Calculated properties

[LDA on r2SCAN+rVV10 geometries] freestanding HfO₂ membrane with (001) faces and 6 cation layers, derived from the tetragonal P42/nmc polymorph, Miller indices referred to a 3.6 × 3.6 × 5.2 Å cell, 1 NH₃ adsorbed per 25 Å² surface cell on each side (remark: not checked against measurements): energy of the crystal that it was cut from relative to the bulk monoclinic (P21/c) phase = 114.6 meV per cation
[r2SCAN on r2SCAN+rVV10 geometries] a free-standing (011) film of 8 cation layers cut from polar orthorhombic (Pca21) ZrO2, polar axis c, with 3 HF taken up on each face per 38 Å² cell (remark: not checked against measurements): energy of the crystal that it was cut from relative to the bulk monoclinic (P21/c) phase = 50.0 meV per cation
[PBEsol on r2SCAN+rVV10 geometries] free-standing Hf₀.₅Zr₀.₅O₂ slab (parent phase: polar orthorhombic Pca21, orientation: (011), cation layers: 8), polar axis along c, alternating Hf and Zr planes, 3 HF adsorbed per 37 Å² surface cell on each side (remark: not checked against measurements): energy of the crystal that it was cut from relative to the bulk monoclinic (P21/c) phase = 55.2 meV per cation